Calculated properties

## TiRuPtAl intermetallic in P4mm, #99, (110) face, thickness t = 6.6 Å
r²SCAN+D3(BJ) results
N(E) within ~0.2 eV of E_F: 0.431 states/eV per atom

## Ti2IrGe2 (titanium iridium germanide) in P4/mnc, #128, (100) face, thickness t = 9.6 Å
r²SCAN+SOC results
N(E) within ~0.2 eV of E_F: 0.535 states/eV per atom

## Ti3W2Zn intermetallic, film, in (110) orientation,, roughly 9 angstroms thick
PBEsol results
N(E) within ~0.2 eV of E_F: 1.306 states/eV per atom

## Y3CuGa2Al3 in P-62m, (10-10) surface, 17.9 Å film
PBEsol results
N(E) within ~0.2 eV of E_F: 0.408 states/eV per atom

## Pd3Ag2Sn in P2/m, (001) surface, 13.9 Å film
PBEsol results
N(E) within ~0.2 eV of E_F: 0.366 states/eV per atom

## TaPd2Cu intermetallic in P4/mmm, #123, (110) face, thickness t = 8.0 Å
LDA results
remark: doubtful
N(E) within ~0.2 eV of E_F: 0.757 states/eV per atom

## TaRh2Al intermetallic in P4/mmm, #123
BEEF-vdW results
N(E) within ~0.2 eV of E_F: 0.516 states/eV per atom
mean Fermi velocity ⟨v_F⟩: 5.782 10⁵ m/s

## (100)-oriented orthorhombic NiO3Y surface, thickness t = 11.0 Å
r2SCAN results
N(E) within ~0.2 eV of E_F: 0.118 states/eV per atom
spin polarisation in the vicinity of the Fermi level: 99.09 %
maximum local spin moment: 0.964 μ_B

## V8Ir in I4/mmm, (110) surface, 18.8 Å film
HSE06 results
N(E) within ~0.2 eV of E_F: 0.787 states/eV per atom

## CaPt2Ga2 intermetallic in P4/nmm, #129, (100) face, thickness t = 4.1 Å
vdW-DF3-opt2 results
remark: doubtful
N(E) within ~0.2 eV of E_F: 0.315 states/eV per atom

## MoRh3Al2 in P4/mmm, (110) surface, 4.0 Å film
r2SCAN results
remark: doubtful
N(E) within ~0.2 eV of E_F: 0.942 states/eV per atom

## CoNi5 in P4/mmm
MS1 results
N(E) within ~0.2 eV of E_F: 0.928 states/eV per atom
spin polarisation in the vicinity of the Fermi level: -66.95 %
maximum local spin moment: 1.861 μ_B

## Ti2TaMn intermetallic in P4/mmm, #123, (110) face, thickness t = 16.8 Å
rev-vdW-DF2 results
N(E) within ~0.2 eV of E_F: 1.011 states/eV per atom

## Mg2YAs2 (magnesium yttrium arsenide), film, in (11-20) orientation,, around 11 Å in thickness, indices relative to the ordered structure's axes, outermost Mg exchanged for Cd
HISS+SOC results
N(E) within ~0.2 eV of E_F: 0.249 states/eV per atom

## Ta2NbRu intermetallic in Fm-3m, #225
HSE06 results
N(E) within ~0.2 eV of E_F: 0.581 states/eV per atom
mean Fermi velocity ⟨v_F⟩: 5.420 10⁵ m/s

## TiNi2Cu intermetallic in Pmmn, #59, (100) face, thickness t = 6.3 Å
AM05 results
N(E) within ~0.2 eV of E_F: 0.417 states/eV per atom

## LaSc5Zn4 intermetallic in P4/mmm, #123
PBEsol results
N(E) within ~0.2 eV of E_F: 1.065 states/eV per atom

## Ta2AuAl intermetallic in P4/mmm, #123
r²SCAN+rVV10 results
N(E) within ~0.2 eV of E_F: 0.504 states/eV per atom
mean Fermi velocity ⟨v_F⟩: 4.236 10⁵ m/s

## Ti4CoCu3 intermetallic in I4mm, #107
optPBE-vdW results
N(E) within ~0.2 eV of E_F: 0.803 states/eV per atom

## MgLu2Ge2 in P4/mbm, (100) surface, 7.1 Å film
optB88-vdW results
remark: doubtful
N(E) within ~0.2 eV of E_F: 0.401 states/eV per atom

## Sc5RhGa4 intermetallic in P4/mmm, #123, (110) face, thickness t = 9.3 Å
r²SCAN+SOC results
N(E) within ~0.2 eV of E_F: 0.693 states/eV per atom

## WPt2 intermetallic in Immm, #71
LDA results
N(E) within ~0.2 eV of E_F: 0.560 states/eV per atom
mean Fermi velocity ⟨v_F⟩: 5.613 10⁵ m/s

## BaSrF2 (barium strontium fluoride) in R-3m, #166, (11-20) face, thickness t = 6.6 Å
r²SCAN+SOC results
N(E) within ~0.2 eV of E_F: 0.316 states/eV per atom

## IrNi4 intermetallic, film, in (100) orientation,, ~8 Å slab cut parallel to {310} of the cubic parent structure, with Pt occupying the outermost Ni sites
BEEF-vdW results
N(E) within ~0.2 eV of E_F: 1.513 states/eV per atom
spin polarisation in the vicinity of the Fermi level: -24.10 %
maximum local spin moment: 0.706 μ_B